Calculated properties

formula, case, method, bond length from B to the ligand's phenolic O [Å], r(B-OH) [angstrom]
aqueous [B(C6H5O2)(OH)2], "trigonal planar, singlet, ligand bound by 1 phenolic O, protonated at phenolic O; ligand, in any protonation state: catecholate", B3LYP-D4/C-PCM with no outer waters, 1.379, 1.367